PBEsol gives Mo Σ7 (321)[1̄11] symmetric tilt GB (bcc) containing Ta (one solute atom per 0.93 nm²) (remark: the same calculation in r2SCAN missed its lab check) a solute segregation energy to the lowest-energy site from a substitutional site in bulk Mo (negative if bound) of -0.18 eV.